Simulation summary

r2SCAN+D3(BJ) run on C₁₀H₂F₂O₂S₂ (C2/c) finished: V/N = 12.9 Å³/atom
GGA-PBEsol run on Hg₃MgSe₂Te₂ (P3m1) finished: V/N = 31.5 Å³/atom